PtCu3 (space group Pm-3m), Ti substituting for Pt, 1 in 8 / r2SCAN+SOC / density of states within about 0.4 eV of the Fermi level 0.445 states/eV per atom
ordered Ba1.5Sr1.5Mg (space group Immm, #71) / r2SCAN+SOC / calculated band gap 0.00 eV
BaCdS2 (space group Pnma), neutral Ba vacancy, 32-atom cell / r²SCAN (remark: doubtful) / net spin moment of the cell 1.998 μB
Hf2NiCu3Ga2 (space group P3m1, #156), Cu_{Ga}^× defect (next to 6 Cu), 32-site supercell, all Δμ = 0 relative to the elemental phases / GGA-PBEsol / formation energy 0.96 eV
Sc8AgGa2 (space group C2/m, #12), V_{Sc}^× defect (10-fold site), simulation box of 33 atoms / GGA-PBEsol / density of states within about 0.4 eV of the Fermi level 1.273 states/eV per atom
SnPt3S4Se4 (space group Cm, #8), freestanding sheet, 2-layer slab / HSE06+D3(BJ) (remark: doubtful) / ionization energy 6.19 eV
InGeS3 (space group P-31m, #162), freestanding sheet, 1 monolayer / HSE06+BSE / binding energy of the lowest direct exciton 0.719 eV / energy of the lowest bright exciton 2.560 eV
Cs2CaZn2SeS3 (space group Cm) / PET-OMAD-S+D3(BJ) (machine-learned potential) / formation energy -1.37 eV per atom
Cr2RhN (space group R3m) / PBEsol+DMFT / calculated band gap 0.00 eV
SnTe2 (space group P-3m1, #164), Sn_{Te}^× defect, simulation box of 27 atoms / LDA / density of states within about 0.4 eV of the Fermi level 0.556 states/eV per atom
Co3Zn (space group R-3m, #166) / r²SCAN / magnetic moment 1.32 μB per atom
ScRhAs (space group Pnma), (001) surface, 15.0 Å film / r²SCAN / surface energy 1.74 J/m²
Sc4SbTe3 (space group I4/mmm, #139), (100) slab, 5.8 Å thick film / SevenNet-l3i5 (machine-learned potential) / surface energy 0.27 J/m²
TaNb2Mo5 (space group I4/mmm), (100) surface, 4.5 Å film / r2SCAN+SOC / work function 4.46 eV
CuPt7Au (space group Imm2, #44) / BEEF-vdW / calculated band gap 0.00 eV
BaSrAl4S8 (space group C222, #21) / PET-MAD-S 1.6 (machine-learned potential) / formation energy -1.74 eV per atom
BaGeAs2O8 (space group C2/m, #12), V_{O}^× defect (site 1 of 3), 36-site supercell, all Δμ = 0 relative to the elemental phases / GGA-PBEsol (remark: doubtful: two programs disagree under PBEsol) / formation energy 2.17 eV
Pd3Ni3GeSi5 (space group P4mm, #99), Pt_{Ni} defect (site 2 of 3), substitution level 1/12 / r²SCAN / lattice constant a 3.287 Å / lattice constant c 14.68 Å / mean distance from the doped site to its 10 nearest neighbours 2.611 Å / change in volume per atom 1.042 %
In4NPAs2 (space group Pmm2, #25), Si_{P} defect, substitution level 1/4 / r²SCAN / lattice constant a 4.068 Å / lattice constant b 8.238 Å / lattice constant c 5.763 Å / mean distance from the doped site to its 4 nearest neighbours 2.580 Å / change in volume per atom 0.415 %
Hf2ZrC2N (space group P-3m1, #164), (10-10) slab, 8.4 Å thick film / r²SCAN / surface energy 3.98 J/m²
SrWO4, thin film exposing the (010) face, thickness t ≈ 12 Å (ordered-cell indices) / HISS / ionization energy 8.73 eV
Y5BSe4 (space group I4/m, #87), V_{B}^× defect, 40-site supercell, all Δμ = 0 relative to the elemental phases / HSE (remark: doubtful: it includes the strain energy of another functional's geometry) / formation energy 1.57 eV
Ca4MgSe5 (space group R-3m, #166), O_{i}^× defect, 30-site supercell, all Δμ = 0 relative to the elemental phases / r2SCAN+D3(BJ) / formation energy -1.19 eV
CdSiSb2, (110) film, about 9 Å thick (on the ordered crystal's own axes) / GGA-PBEsol / ionization energy 4.67 eV